DFT results

Boltzmann equation in the hybrid HSE06 run on AlCu2InSe4 (I-4, #82), temperature: 300 finished: orientationally averaged κph at T = 300 K from the BTE with HSE06 force constants = 4.91 W m-1 K-1, smallest principal value of the HSE06 BTE lattice thermal conductivity tensor at 300 K = 4.80 W m-1 K-1, κL,max/κL,min at 300 K (HSE06, BTE) = 1.07, mean relative phonon linewidth at 300 K (BTE, HSE06) = 2.57 %